Simulation summary

Task: estimate the r²SCAN + one-dimensional multiphonon theory with HSE06 coupling result for a vacancy on the C sublattice in 4H-silicon carbide (quasi-cubic (k) C site, total magnetic moment 1 μB for q = +1 and 0 μB for q = 0, metastable configuration for q = 0) (remark: a lower electronic state was found; from an extrapolated curve; such values missed their lab check badly, and real capture can be far faster).
Answer: direct multiphonon capture cross-section at 300 K (hole capture at charge 0) 7.4e-17 cm²

Q: What does r²SCAN + one-dimensional multiphonon theory with HSE06 coupling give for Cd on Hf's site in monoclinic HfO2 in P21/c (net spin 1 μB at charge +1 and 0 μB at charge 0) (remark: the same atoms are lower as another defect; the host also self-traps holes; from an extrapolated curve; near or past the s-wave limit, so it only shows fast capture; such values missed their lab check badly, and real capture can be far faster)?
A: The direct multiphonon capture cross-section at 300 K (hole capture at charge 0) is 2.3e-16 cm².

Task: estimate the r²SCAN + one-dimensional multiphonon theory with HSE06 coupling result for a Se atom occupying a N lattice site in beta-silicon nitride (3-coordinate N site, mean N–Si bond length 1.73 Å, spin-only moments 0 μB (charge +1) and 1 μB (charge 0), charge +1 in a higher-lying local minimum) (remark: one charge is never the lowest (negative U); one vibration describes it poorly; such values missed their lab check badly, and real capture can be far faster).
Answer: direct multiphonon capture cross-section at 300 K (hole capture at charge 0) 1.9e-17 cm²

Task: estimate the DD-r²SCAN + one-dimensional multiphonon theory with HSE06 coupling result for a vacancy of Si in Si2N2O in Cmc21 (net spin 1 μB at charge +1 and 0 μB at charge 0) (remark: from an extrapolated curve; near or past the s-wave limit, so it only shows fast capture; such values missed their lab check badly, and real capture can be far faster).
Answer: direct multiphonon capture cross-section at 300 K (hole capture at charge 0) 9.8e-17 cm²

Task: estimate the DD-r²SCAN + one-dimensional multiphonon theory with HSE06 coupling result for a Rh atom occupying a Ga lattice site in IGZO in #10 (ordered-cation model, N↑ − N↓ equivalent to 0 μB at q = +2 and 1 μB at q = +1) (remark: a lower electronic state was found; such values missed their lab check badly, and real capture can be far faster).
Answer: direct multiphonon capture cross-section at 300 K (hole capture at charge +1) 1.6e-18 cm²

Task: estimate the HSE06 + one-dimensional multiphonon theory result for Si on Ga's site next to a vacancy of N in wurtzite GaN in P63mc (net spin 1 μB at charge +3 and 0 μB at charge +2, in a metastable form at charge +3) (remark: one charge is never the lowest (negative U); the pair isn't bound at some charges; the repulsion is overstated; depends on where the coupling is taken; such values missed their lab check badly, and real capture can be far faster).
Answer: direct multiphonon capture cross-section at 300 K (hole capture at charge +2) 5.3e-24 cm², direct multiphonon capture cross-section at 450 K (hole capture at charge +2) 1.3e-22 cm², direct multiphonon capture coefficient at 300 K (hole capture at charge +2) 5.3e-17 cm³/s and activation energy of the capture cross-section near 300 K (hole capture at charge +2) 0.23 eV

Q: What does HSE06 + one-dimensional multiphonon theory give for Cl on Si's site in diamond cubic Si in Fd-3m (net spin 1 μB at charge +2 and 0 μB at charge +1) (remark: the spin is unsure; may be a broken-symmetry spin state; such values missed their lab check badly, and real capture can be far faster)?
A: The direct multiphonon capture cross-section at 300 K (hole capture at charge +1) is 1.1e-16 cm², the direct multiphonon capture cross-section at 150 K (hole capture at charge +1) is 3.8e-17 cm², the direct multiphonon capture cross-section at 450 K (hole capture at charge +1) is 1.7e-16 cm², the direct multiphonon capture coefficient at 300 K (hole capture at charge +1) is 1.8e-09 cm³/s and the activation energy of the capture cross-section near 300 K (hole capture at charge +1) is 0.03 eV.

Q: What does HSE06 + one-dimensional multiphonon theory give for Ir on Al's site in alpha-Al2O3 in R-3c (net spin 1 μB at charge +1 and 0 μB at charge 0) (remark: such values missed their lab check badly, and real capture can be far faster)?
A: The direct multiphonon capture cross-section at 300 K (hole capture at charge 0) is 3.2e-19 cm², the direct multiphonon capture cross-section at 150 K (hole capture at charge 0) is 3.5e-19 cm², the direct multiphonon capture cross-section at 450 K (hole capture at charge 0) is 4.7e-19 cm², the direct multiphonon capture coefficient at 300 K (hole capture at charge 0) is 2.6e-12 cm³/s and the activation energy of the capture cross-section near 300 K (hole capture at charge 0) is 0.01 eV.

Q: What does DD-r²SCAN + one-dimensional multiphonon theory with HSE06 coupling give for a C atom occupying an O lattice site in monoclinic gallium(III) oxide (oxygen site having 3 gallium neighbours, mean distance 1.87 Å, excess of spin-up over spin-down worth 1 μB at charge +1 and 0 μB at charge 0) (remark: one charge is never the lowest (negative U); other routes probably dominate; such values missed their lab check badly, and real capture can be far faster)?
A: The direct multiphonon capture cross-section at 300 K (electron capture at charge +1) is 2e-18 cm².

Task: estimate the DD-r²SCAN + one-dimensional multiphonon theory with HSE06 coupling result for a Rh atom occupying a Zr lattice site in m-zirconium dioxide (net magnetization 1 μB (q = -4), 0 μB (q = -5), metastable geometry for q = -4) (remark: one charge is never the lowest (negative U); it has rearranged away from the named sites; a lower electronic state was found; one vibration describes it poorly; the repulsion is overstated; such values missed their lab check badly, and real capture can be far faster).
Answer: direct multiphonon capture cross-section at 300 K (electron capture at charge -4) 1.5e-23 cm²

Q: What does r²SCAN + one-dimensional multiphonon theory with HSE06 coupling give for a F atom occupying an O lattice site in alpha-quartz silicon dioxide (total magnetic moment 0 μB for q = +1 and 1 μB for q = 0) (remark: one charge is never the lowest (negative U); one vibration describes it poorly; such values missed their lab check badly, and real capture can be far faster)?
A: The direct multiphonon capture cross-section at 300 K (hole capture at charge 0) is 2.5e-20 cm².

Task: estimate the HSE06 + one-dimensional multiphonon theory result for a Si atom occupying an Al lattice site in wurtzite aluminum nitride (total magnetic moment 1 μB for q = 0 and 0 μB for q = -1) (remark: one charge is never the lowest (negative U); such values missed their lab check badly, and real capture can be far faster).
Answer: direct multiphonon capture cross-section at 300 K (electron capture at charge 0) 3.6e-19 cm², direct multiphonon capture cross-section at 150 K (electron capture at charge 0) 5.8e-22 cm², direct multiphonon capture cross-section at 450 K (electron capture at charge 0) 8.2e-18 cm², direct multiphonon capture coefficient at 300 K (electron capture at charge 0) 7.7e-12 cm³/s and activation energy of the capture cross-section near 300 K (electron capture at charge 0) 0.23 eV